Within PBEsol+DMFT at 600 K with a fixed double counting, TaVS₆ (space group Pm) (double counting: fixed, bands: pbesol, kelvin: 600) is found to have a share of the density of states projected onto magnetic ions at the poorer gap edge in dynamical mean-field theory (0 if there is no gap or a wide band sets it) of 0.00 %.